Simulation summary

Hf4Al3 (P6/mmm)
functional: a learned potential, Reuss's bound at 300 K, on a structure that the potential relaxed and DFT didn't
Reuss bulk modulus at 300 K from a machine-learning interatomic potential: 119.4 GPa

A15 W
functional: derived from Eliashberg theory (on r2SCAN's linear response, with PBEsol's spin-orbit correction)
Bc(0 K): 0 mT

YGeTe4 (Cmc2_1)
functional: r2SCAN+rVV10
magnetization M: 0.00 μB/atom

Cd(VO)2(PO4)2 (Fdd2), temperature: 300, grain: 50, mass of: Cd, mass: 40.1
functional: Boltzmann equation in the hybrid HSE06, with Cd's mass set to 40.1
remark: without scattering by spins
κL along b at 300 K (BTE, HSE06, one element's mass modified): 1.41 W/m-K
HSE06 phonon thermal conductivity in the c direction at 300 K from the Boltzmann transport equation with the mass of one atomic species changed: 2.40 W/m-K
mean LTC at 300 K and 50 nm grain size from BTE calculations with the HSE06 hybrid functional after changing one element's atomic mass: 1.57 W/m-K

Ti5N4 (C2/m)
functional: DFT (r2SCAN)
ΔEf: -1.80 eV/atom

Y5AuTe4 (I4/m)
functional: DFT (r2SCAN)
Λ at κ_cum/κL = 0.5 (r2SCAN phonon BTE, 300 K): 25.7 nm
4ph scattering rate Γ_4ph normalised by the total rate for heat-carrying modes at 300 K (BTE with r2SCAN force constants): 11.1 %
r2SCAN gain in phonon thermal conductivity at 300 K with all elements monoisotopic: 1.55 %

FeSb3O7 (P2_1)
functional: DFT (r2SCAN)
shear modulus G: 55 GPa
E-modulus: 136 GPa

In2BAs3O12 (P6_3/m)
functional: r2SCANh
high-frequency dielectric constant ε∞: 2.91
frequency of the softest optical mode at the Brillouin-zone center: 56 cm^-1
maximum phonon frequency ω_max at Γ (with NAC): 1424 cm^-1

ordered Cd0.2Zn0.8Se0.8S0.2 (I-4)
functional: DFT (r2SCAN)
mass density: 5.19 g/cc
E_compound − E_competing phases: 14 meV per atom
crystal binding energy relative to isolated atoms: 2.85 eV/atom

BaAs2O6 (P-31m)
functional: DFT (r2SCAN)
highest Γ-point phonon frequency without LO–TO splitting: 747 cm^-1
fraction of the total IR intensity in the strongest line: 49 %
IR intensity of the strongest mode: 2834 km/mol per formula unit
ΣI_IR/V (all modes): 47.78 km/mol per Å³
ν (strongest IR line): 507 cm^-1

ZnAl4As4Se(11-20) slab (R3m)
functional: DFT (r2SCAN)
γ_surf: 0.77 J m-2

Y2SiI2 (R-3m)
functional: r2SCAN+D4
ΔEf: -1.35 eV/atom